Calculated properties

r2SCAN + SOC run on Ag2As3 [C2/m] (remark: The undoped crystal's own electrons and holes change the coefficient by 10 μV/K or more up to 10¹⁹ per cm³ at 600 K and up to 10²⁰ at 900 K, and the second set's often at heavier doping and lower temperature too. Those values, of which some even have their sign reversed, hang on the gap, and on giving electrons and holes the same relaxation time. r2SCAN usually makes a gap too narrow. HSE06 gives these bands a gap of 0.75 eV) finished: carrier concentration n = p in the undoped material at 300 K = 1.1e+16 cm⁻³, carrier concentration n = p in the undoped material at 600 K = 1.9e+18 cm⁻³, carrier concentration n = p in the undoped material at 900 K = 1.3e+19 cm⁻³